Calculated properties

V_O with NH added, near the amorphous Al2O3/amorphous InGaZnO4 interface, 5.1 Å deep in a-Al2O3, measured from interface 1; r2SCAN (remark: one site in one model; a nearby site is lower; a lower state of another sort isn't counted; a lower structure may be missing; not checked against measurements); ΔE_pass vs. gas-phase N2 and H2 molecules, negative if exothermic, EF at the mid-gap of a-InGaZnO4 0.05 eV; reaction energy of defect + NH3 → passivated defect + H2 (negative if exothermic), Fermi level at mid-gap of amorphous InGaZnO4 1.03 eV
hexagonal Zr4Al3 [No. 191], zirconium–aluminum divacancy; PBEsol (remark: the same calculation in r2SCAN missed its lab check on diffusion in compounds); defect formation energy (effective), E_f^eff, for the on-stoichiometry crystal at 300 °C 4.14 eV
dmap adsorbed on Ni/Si-terminated NiSi(111) precovered with 7.8 O per nm², 1.16 nm² cell, dmap: 1-dimethylamino-2-propoxide; rev-vdW-DF2 (remark: the surface itself rearranges; the layer rearranges into a lower form than its reference; the layer has a lower arrangement that the search missed; the search may have missed a lower arrangement of the layer); minimum bond length from adsorbed-species oxygen to surface silicon 1.69 Å; minimum bond length from adsorbed-species oxygen to surface nickel 2.10 Å; minimum bond length from adsorbed-species nitrogen to surface silicon 2.11 Å; largest C-C bond length inside the adsorbate 1.53 Å; d(C–O) in the adsorbate 1.44 Å; length of the longest C-N bond within the adsorbed species 1.51 Å
the gas-phase ion-pair formation e⁻ + CoCl3 → CoCl2⁺ + Cl⁻ + e⁻; B2GP-PLYP-D3(BJ)//ωB97X-D3(BJ) (remark: not checked against measurements); minimum energy thermochemically required for the reaction at 0 K 8.76 eV
amorphous SiO2 with a methylated surface, used as a model of SiOCH, having 2.8 Si-CH3 and 1.4 OH per square nanometer, inhibitor layer of (dimethylamino)trimethylsilane (bound by SiMe3(NMe2) + H* → SiC3H9* + C2H7N), simulation cell cross-section 1.45 nm²; rev-vdW-DF2//r²SCAN+rVV10 (remark: r2SCAN+rVV10 missed its lab check on layers' densities and losses; another form might fill its gaps; one patch of a glass that a learned potential made; the slab may have a lower form); reaction energy per molecule for raising the grafting density from 0 to 0.7 nm⁻² -0.94 eV; reaction energy per molecule for raising the grafting density from 0.7 to 1.4 nm⁻² 0.30 eV
interstitial H in amorphous In-Ga oxide (In:Ga = 1:1), 180-atom sample no. 1; HSE06 (relaxed in HSE06) + transition-state theory with r²SCAN prefactors (remark: a learned potential made the glass; the activation energy is too high, to judge by measurements; the highest saddle's energy is only estimated); log10 of the defect diffusivity in cm²/s, charge +1, 100 °C -20.6; log10 of the defect diffusivity in cm²/s, charge +1, 200 °C -16.5; log10 of the defect diffusivity in cm²/s, charge +1, 300 °C -13.8; log10 of the defect diffusivity in cm²/s, charge +1, 400 °C -12.0
protonolysis reaction Al(CH3)2Cl + (CH3)2NNH2 → Al(CH3N(CH3)NH)(CH3)2 + HCl in the gas phase; PW6B95-D3(BJ)//ωB97X-D3(BJ); ΔrH(298 K) 66.1 kJ mol⁻¹
orthorhombic HfSi (hafnium monosilicide) [No. 62], 0.2 atomic percent excess silicon; PBEsol + dilute-defect thermodynamics (remark: the same calculation in r2SCAN missed its lab check on diffusion in compounds); effective activation energy for diffusion via Hf vacancies along the b axis at 300 °C (formation + migration) 4.24 eV; effective activation energy for diffusion via Si vacancies along the b axis at 300 °C (formation + migration) 4.71 eV; total effective activation energy Qb for diffusion parallel to the b axis by the Hf antisite/vacancy defect pair at 300 °C, sum of formation and migration terms 12.51 eV; total effective activation energy along b for diffusion by vacancy pairs (divacancies) at 300 °C, formation plus migration 5.76 eV; effective activation energy for diffusion via Si interstitials along the b axis at 300 °C (formation + migration) 4.73 eV
MoP [P-6m2], free-standing 1.11 nm thick (0001) film, 7 atomic layers, both faces Mo-terminated, with 5.5 F atoms/nm² adsorbed in an ordered layer on the top face, 300 K, current along [1-100]; PBEsol on rescaled r²SCAN geometries (remark: not checked against measurements; functionals differ widely on its moments); Sharvin conductance per unit width 9.28 G₀/nm; G_ballistic/A 0.651 ×10¹⁵ S/m²; ballistic conductance per area normalized to the bulk value 1.05; σ/σ_bulk in the constant relaxation time approximation with τ = τ_bulk 0.470; ballistic conductance normalised by that of the bare film for the same transport direction 0.934
clean W(110) single-crystal surface, ordered monolayer of the amine C12H27N (R-NH2 → RNH2*, R = dodecyl), surface density 4.04 molecules per nm², 2 in each cell; rev-vdW-DF2 (remark: this kind of calculation missed its lab check; such changes were mostly too negative); work function shift ΔΦ on coating -2.72 eV
SiH adsorbed on the Rh(111) surface precovered with 7.0 × 10^14 SiCl/cm², cell cross-section 1.01 nm^2; rev-vdW-DF2; sum of net atomic Bader charges over the adsorbate 0.92 e; ΔΦ_ads -0.17 eV; highest harmonic wavenumber of the adsorbate 2118 cm-1
initially bare ZrO2(-111) (monoclinic phase) + 0.8 HCl/nm² adsorbed, reaction HCl(g) → HCl(surface, split or whole), 1.33 nm^2 surface supercell; RPBE//r²SCAN+rVV10 (remark: not checked against measurements); mean reaction energy between zero coverage and this coverage -1.17 eV
gas-phase reaction SiMe3(SiCl3) → SiMe3 + SiCl3; a collision-limit estimate on ωB97M(2)//PBE0-D3(BJ) (remark: not checked against measurements); upper-bound log10 k(p→∞) at 200 °C, with k in s⁻¹ -19.3; upper-bound log10 k(p→∞) at 300 °C, with k in s⁻¹ -12.5; upper-bound log10 k(p→∞) at 400 °C, with k in s⁻¹ -7.7
β-Si3N4(0001) with 6.0 NH2 and 6.0 NH per nm², band of the umbrella of CH3 bonded to N (mixed with the antisymmetric deformation of CH3 bonded to Si; 2 modes per cell) at the reacting site after the step N-H* + SiMe3(NMe2) → N-SiMe2(NMe2)* + CH4, 1.5 nm² cell; r²SCAN+rVV10 (remark: such values missed their lab check in r2SCAN+rVV10; the product may have lower forms); lowest harmonic frequency in the band 1427 cm-1; highest harmonic normal-mode frequency within the band 1452 cm-1
α-Al2O3 [R-3c], Br on O's site, net spin 1 μB at charge +2 and 0 μB at charge +1, in a metastable form at charge +2; HSE06 (remark: one charge is never the lowest (negative U); such energies were too low in their lab check); vertical emission energy for radiative electron capture at charge state +2 6.27 eV; E_opt (vertical), hole photoionization to the valence band from charge +2 1.84 eV
aqueous conversion of [Al(C2H5NO2)(OH)(H2O)4]²⁺ (octahedral, singlet, ligand bound by 1 carboxyl O, protonated at amine N) to [Al(C2H5NO2)(OH)(H2O)3]²⁺ (trigonal bipyramidal, singlet, ligand bound by 1 carboxyl O, protonated at amine N), balanced by liquid water; ligand, in any protonation state: glycinate; r²SCAN-D4/SMD//B3LYP-D4 with no outer waters (remark: not checked against measurements); standard Gibbs free energy change at 25 °C 22.6 kJ mol⁻¹